Computed values

compound	space group	case	theory	nearest-neighbour Sr–O distance, charge state +2 [angstrom]	off-center displacement of Sr (charge state +2) [angstrom]	nearest-neighbour Sr–O distance, charge state 0 [angstrom]	off-center displacement of Sr (charge state 0) [angstrom]	nearest-neighbour Sr–O distance, charge state -2 [angstrom]	off-center displacement of Sr (charge state -2) [angstrom]
HfZrO4	P21	Sr on Zr's site, an ordered alloy	HSE	2.37	0.55	2.32	0.06	2.26	0.09